- cleavage of adsorbed SiCl3F into adsorbed SiCl2F and one Cl adatom on the Si-terminated (021) face of TiSi2 in the C49 structure (lattice constants ordered a < c < b): rev-vdW-DF2 (remark: this method missed its lab check; the saddle is mainly another motion than the bond's breaking) intrinsic activation energy of the surface step, from the adsorbed reactant 0.52 eV, transition-state energy relative to the gas-phase reactant 0.18 eV
- the reaction Mo(NH3)Br3* → Mo(NH2)Br3* + H* on Mo/N-terminated β-Mo2N(001): rev-vdW-DF2 (remark: this method missed its lab check; the barrier may be far too high, as the path may not begin at the reactant's lowest pose) intrinsic activation energy of the surface step, from the adsorbed reactant 0.58 eV
- surface dissociation step H2(ad) → 2 H(ad) on molybdenum(321) with a pre-existing hydrogen coverage of 13.5 atoms per nm², 1.11 nm² cell: r²SCAN+rVV10//rev-vdW-DF2 (remark: the same calculation in rev-vdW-DF2 missed its lab check on clean surfaces' barriers) intrinsic activation energy of the surface step, from the adsorbed reactant 0.05 eV, reverse barrier height, E_b,rev, from products at infinite separation on the surface 0.79 eV, transition-state energy relative to the gas-phase reactant -0.26 eV, ΔE_TS relative to the clean surface (gas-phase reference for both) 0.30 eV
- cyclo[CCHCHCHCH]* → CHCHCHCCH* on Cu(111): RPBE//rev-vdW-DF2 intrinsic activation energy of the surface step, from the adsorbed reactant 1.91 eV
- the reaction CH3CHCH2* → CH3CHCH* + H* on Si-terminated PtSi(011) (axes b < a < c): rev-vdW-DF2 (remark: this method missed its lab check) intrinsic activation energy of the surface step, from the adsorbed reactant 1.60 eV, transition-state energy relative to the gas-phase reactant -0.12 eV
- reaction ScBr* → Sc* + Br* on Al/Sc-terminated Al3Sc(111) precovered with 13.8 Al per nm², 1.16 nm² cell: RPBE//rev-vdW-DF2 intrinsic activation energy of the surface step, from the adsorbed reactant 1.53 eV, reverse barrier height, E_b,rev, from products at infinite separation on the surface 0.06 eV, ΔE_TS relative to the clean surface (gas-phase reference for both) 0.66 eV
- elementary step Al(CH3)ClI* + * → Al(CH3)Cl* + I* on Al3Ta(110) with Al termination: rev-vdW-DF2 (remark: this method missed its lab check) intrinsic activation energy of the surface step, from the adsorbed reactant 0.35 eV, transition-state energy relative to the gas-phase reactant -1.76 eV
- HCHO* dissociation to HCO* + H* on Si-terminated IrSi(011) (cell axes ordered b < a < c): rev-vdW-DF2 (remark: this method missed its lab check) intrinsic activation energy of the surface step, from the adsorbed reactant 0.67 eV, transition-state energy relative to the gas-phase reactant -1.17 eV
- surface reaction CCCC(a) → CCC(a) + C(a) over Al-terminated CuAl2(001) (θ phase): RPBE//rev-vdW-DF2 (remark: a much lower path may exist) intrinsic activation energy of the surface step, from the adsorbed reactant 1.53 eV
- the reaction Ti(CH3CH(CH3)O)3N* → Ti(CH3CH(CH3)O)2N* + CH3CH(CH3)O* on N/Ti-terminated TiN(100): optB88-vdW//rev-vdW-DF2 (remark: the same calculation in rev-vdW-DF2 missed its lab check) intrinsic activation energy of the surface step, from the adsorbed reactant 1.10 eV
- the reaction CH3NC* → CH2NC* + H* on Co/Si-terminated CoSi(100): rev-vdW-DF2 (remark: this method missed its lab check) intrinsic activation energy of the surface step, from the adsorbed reactant 1.05 eV
- breakdown of surface-bound Al(N(CH3)2)(CH3)2 into Al(CH3)2 and N(CH3)2 adsorbates on the aluminum-terminated (110) face of γ-phase TiAl: rev-vdW-DF2 (remark: this method missed its lab check; further bonds break past the saddle) intrinsic activation energy of the surface step, from the adsorbed reactant 0.69 eV, transition-state energy relative to the gas-phase reactant -1.06 eV